* Na2ZnSiS4 (Pc): r2SCAN electron band mass 0.33 m_0
* orthorhombic Al6AgCoRu2 (Amm2): PET-OMAD-S (machine-learned potential) V/N 14 Å^3/atom
* hexagonal NiFeSi (P6_3/mmc): HSE06 density of states N(E) averaged over approximately EF ± 0.2 eV 0.283 states/eV per atom, spin polarisation of the electronic states near the Fermi level -40.57 %, maximum local spin moment 3.186 μB
* ordered SnSe0.5Te0.5, nanosheet: GW (G0W0@r2SCAN) computed bandgap 1.7 eV
* trigonal Cd2RbCsSbP (P-3m1): PBEsol V/N 34 Å^3/atom
* tetragonal Al5Cu2Ni2Pt (P4mm): PBEsol bulk modulus B 159 GPa
* monoclinic In4Au3 (C2/m): TM density of states N(E) averaged over approximately EF ± 0.2 eV 0.352 states/eV per atom
* monoclinic Zn2Mg2SiGeO8 (Cm), at 16 GPa: PET-OMat-S+D3(BJ) (machine-learned potential) V/N 10 Å^3/atom
* Be3Hg2Zn3S8 (P3m1): r2SCAN V/N 19 Å^3/atom
* tetragonal InAu5 (P4/mmm): AM05 (remark: without LO-TO splitting) highest-frequency Γ mode without LO–TO splitting 148 cm^-1
* tetragonal TiZrHf6N2 (P4/mmm), ordering with P4/mmm symmetry, 33% of pairs unlike: r2SCAN density of states N(E) averaged over approximately EF ± 0.4 eV 0.834 states/eV per atom, relative energy vs. Fm-3m ordering -8.697 meV atom⁻¹
* orthorhombic ordered NaBr0.5I0.5 (Imma): r2SCAN modulus of rigidity (Hill average) 11.50 GPa, Hill-averaged Young's modulus 28.79 GPa, polycrystalline Poisson's ratio ν (Hill average) 0.252, isotropic aggregate VP 3.158 km s⁻¹, shear sound speed (polycrystalline) 1.818 km s⁻¹